When Ti(Hf)–v(O) in m-HfO2 (on the O site with 3 Hf neighbours at a mean 2.08 Å, net spin 1 μB at charge +1 and 2 μB at charge 0) is calculated with DD-r²SCAN (remark: the host also self-traps holes; such values missed their lab check), the emission FWHM at 0 K for hole capture in charge state 0 is 0.51 eV.
When the Zn(Ga) defect in β-Ga2O3 (on the Ga site with 4 O neighbours at a mean 1.84 Å, net spin 2 μB at charge +1 and 1 μB at charge 0, in a metastable form at charge 0) is calculated with HISS (remark: such values missed their lab check), the photoluminescence linewidth at 0 K for recombination of a conduction-band electron with the defect in charge state +1 is 0.61 eV.